DFT results

MgZnS2 (space group I-42d), +3% uniaxial strain along [110], other dimensions held by DFT-LDA => calculated Eg 2.28 eV